First-principles data

## Hf-doped Σ5 (001) twist grain boundary in fcc Rh, areal solute density 1/0.72 nm⁻²
DFT-PBEsol results
remark: the same calculation in r2SCAN missed its lab check
segregation energy from a substitutional site in bulk Rh (negative if bound) (most stable site): -0.53 eV

## W at the coincidence interface of Rh(111) with bcc Ta(110), areal solute density 1/0.75 nm⁻², commensurate 6:5 surface cells, θ = 19.5°, ε(Ta) = -0.4%, -2.4%
DFT-r2SCAN results
remark: not checked against measurements; an idealized interface, with no sites tried inside the Ta
segregation energy from a substitutional site in bulk Rh (negative if bound) (most stable site): 0.13 eV

## manganese segregated at the Rh(111)∥N-terminated wz-AlN(000-1) coincidence interface, one impurity atom per 0.75 nm², near-coincidence match of 4:3 surface cells, in-plane rotation 30°, misfit accommodated by straining AlN -0.1% and -0.1%
RPBE results
remark: not checked against measurements; an idealized interface, with no sites tried inside the AlN
segregation energy from a substitutional site in bulk Rh (negative if bound) (most stable site): -0.41 eV

## interfacial Ru in the Rh(111)/Ta-TaN(0001) coincidence interface (Ta-terminated TaN, WC structure type), one impurity atom per 1.00 nm², near-coincidence match of 16:13 surface cells, in-plane rotation 13.9°, misfit accommodated by straining TaN 1.5% and 1.5%
RPBE results
remark: not checked against measurements; an idealized interface, with no sites tried inside the TaN
segregation energy from a substitutional site in bulk Rh (negative if bound) (most stable site): 0.07 eV